Calculated properties

HSE06@PBE run on gallium(II) selenide, atomically thin sheet, 2L, θ = 180°, Se atop Se finished: theoretical minimum vertical band gap = 2.473 eV
HSE06 run on tungsten disulphide, atomically thin sheet, bilayer, one layer rotated by 180°, S at the hollow site finished: theoretical minimum vertical band gap = 2.370 eV
WC run on MoS2, sheet, two layers, parallel, S over Mo finished: theoretical minimum vertical band gap = 1.722 eV
HSE06 run on MoSeTe, atomically thin sheet, bilayer, 180° twist, Te on top of Se finished: theoretical minimum vertical band gap = 1.333 eV
HSE06@PBE run on BiSbSeTe₂, atomically thin sheet, bilayer, 0° twist, Te atop Bi finished: theoretical minimum vertical band gap = 0.822 eV
PBEsol+D3(BJ) run on Bi₂SSe₂, atomically thin sheet finished: theoretical minimum vertical band gap = 1.257 eV
HSE06 run on InSe, sheet finished: theoretical minimum vertical band gap = 2.510 eV
LDA run on SnS2, sheet, two layers, parallel, S over Sn finished: theoretical minimum vertical band gap = 1.387 eV
HSE06@PBE run on WSSe, atomically thin sheet, bilayer, 0° twist, S atop W finished: theoretical minimum vertical band gap = 1.793 eV
HSE06@PBE run on tungsten(IV) selenide, atomically thin sheet, bilayer, one layer rotated by 180°, Se at the hollow site finished: theoretical minimum vertical band gap = 2.259 eV
r²SCAN+D4 run on InGaTe2, sheet, two layers, parallel, Te over Ga finished: theoretical minimum vertical band gap = 1.291 eV
LDA run on molybdenum(IV) selenide, atomically thin sheet, bilayer, 0° twist, Se atop Se finished: theoretical minimum vertical band gap = 1.536 eV